Calculated properties

compound & space group & system & method & DOS near EF (about ±0.4 eV) [states/eV per atom] \\
\hline
NaCl-type copper monoxide & - & - & r²SCAN+D3(BJ) & 0.725 \\
ZrTiSe₄ & P2/m, No. 10 & - & rVV10 & 0.304 \\
Hf₅TiC₃N₃ & P3m1, No. 156 & neutral N vacancy (site 3 of 3), 36-atom cell & PBEsol & 0.256 \\
HfZrTi₄N₆ & P3m1, No. 156 & - & HSE06 & 0.322 \\